complex of Cr_W and a nearby H adatom in unsupported monolayer 2H-WS2 was studied in rev-vdW-DF2 (remark: such values missed their lab check), where its transition level above valence band (+1/0) equals 0.39 eV, its transition level below conduction band (+1/0) equals 1.47 eV, its transition level relative to the vacuum level (+1/0) equals -5.54 eV, its transition level above valence band (0/-1) equals 1.83 eV, its transition level below conduction band (0/-1) equals 0.03 eV and its transition level relative to the vacuum level (0/-1) equals -4.09 eV. The reaction Mo(CO)6 → Mo(CO)5* + CO* at a full inhibitor layer of hexafluoroacetylacetone (enol) (bound by Hhfac → C5HO2F6* + ½ H2; 2.6 per nm²) on bare Mo(110) surface (A = 1.54 nm², P = 10 Pa) was studied in transition-state theory on optB88-vdW//r²SCAN+rVV10 (remark: not checked against measurements; from a constrained structure, not a true saddle; the inhibitors move aside, over an unknown barrier; the top may be a constrained point on the way into the layer; with estimated vibrations), where its log10 of the net rate per site in s⁻¹, ignoring competing reactions (150 °C) equals -43.4, its log10 of the net rate per site in s⁻¹, ignoring competing reactions (250 °C) equals -35.5 and its log10 of the net rate per site in s⁻¹, ignoring competing reactions (350 °C) equals -30.0. A gallium–oxygen divacancy (VGa–VO) in monoclinic InGaZnO4 (P2/m) (ordered cation arrangement, O site bonded to 2 Ga and 2 Zn at 1.99 Å on average, net magnetization 1 μB (q = 0), 0 μB (q = -1)) was studied in HISS, where its mass-weighted displacement ΔQ between the charge states (0/-1) equals 3.68 amu^½ Å and its largest displacement of an atom between the charge states (0/-1) equals 0.26 Å. H interstitial in amorphous In2O3 (N = 180 atoms, sample 1, EF − E_CBM = 0, with respect to ½H2) was studied in HSE06 (relaxed in HSE06) (remark: a learned potential made the glass; the activation energy is too high, to judge by measurements), where its lowest formation energy plus long-range migration barrier (charge +1) equals -0.35 eV. Cl on C's site in C (Fd-3m) (charge +1, no free-carrier scattering, 1e20 defects/cm³, 300 K, relaxation-time approximation) was studied in r²SCAN + T-matrix and Boltzmann transport (remark: this method missed its lab check on dopants that give free carriers), where its phonon frequency (below which 50% of the heat is carried) equals 4.7 THz and its phonon mean free path (below which 50% of the heat is carried) equals 1700 nm. Within r²SCAN+rVV10 with PBEsol's Born charges and ε∞, anatase TiO2 ((001) film at +0.5% biaxial strain, space group I41/amd, the ideal anatase cell's axes a ≤ b, single domain at 0 K and fixed strain) (remark: this method missed its lab check) is found to have a permittivity between fields of ±1 MV/cm (normal to the film) of 27.6, a polarization induced by 1 MV/cm (normal to the film) of 2.35 μC/cm² and an energy density stored at 1 MV/cm (normal to the film) of 1.16 J/cm³. A C atom (in C5H13O2Si; bonded to 2 H and 2 C) of the adsorbed product of the step O-H* + Si(nPr)(OMe)3 → O-Si(nPr)(OMe)2* + MeOH on hydroxylated α-cristobalite SiO2(101) (single silanols, 4.9 OH/nm²) (adsorbed at a surface density of 0.61 × 10¹⁴ per cm²) was studied in PBEsol ΔSCF on r²SCAN+rVV10 geometries (remark: its lab check passed, but had no case like this; the product may have lower forms), where its core-level C 1s binding energy (from the vacuum level of the adsorbate-free surface, calibrated to one measured line) equals 290.56 eV. the gas-phase reaction CoHCl → Co + HCl was studied in CCSD(T)//PBE0-D3(BJ) (remark: not checked against measurements), where its reaction enthalpy at 298 K equals 183.3 kJ/mol. A Ga atom (bonded to 4 O; 3.83 Å from the defect) at an O vacancy holding one H (charge -1; as H on metal; the missing O was bonded to 3 Ga; nearest metals Ga at 1.7 Å, Ga at 1.9 Å, Ga at 2.3 Å, Ga at 3.4 Å and Ga at 3.6 Å) in amorphous form of Ga2O3 was studied in LAK on r²SCAN geometries (remark: such values missed their lab check; a learned potential made the glass; metals trap two of the electrons, and in HSE06 such forms are almost never as stable as charge +1), where its quadrupole coupling C_Q of ⁷¹Ga equals 23.8 MHz. Within ωB97M-V/SMD//B3LYP-D4, the aqueous cleavage of the Si-O bond of Si(CH3)2(CH2OC(O)(C(CH3)(=CH2)))-OCH3 by OH⁻ (3 extra explicit H2O, [etchant] = 1 M, associative pathway) (remark: this method missed its lab check) is found to have a Gibbs energy barrier at 25 °C (largest rise from the reactants or any minimum reached first) of 51.5 kJ/mol, a log10 of the Eyring rate per bond in s⁻¹ (25 °C, 1 mol/L of etchant) of 3.8 and a log10 of the second-order Eyring rate constant per bond in L mol⁻¹ s⁻¹ (25 °C, dilute limit) of 3.8. Within DFT-HSE06, wurtzite AlN with silicon substituted on 12.5% of cation sites and a compensating cation-vacancy concentration of 4.17% of cation sites (fully relaxed, single Al40Si6N48 SQS) (remark: this method missed its lab check) is found to have a theoretical band gap (counting any defect levels) of 4.20 eV. Interstitial O in CuAl2 (I4/mcm) (most stable site, O next to 4 Al) was studied in DFT-r2SCAN (remark: rough, from a coarse k-mesh), where its relaxation volume equals 5.5 Å³.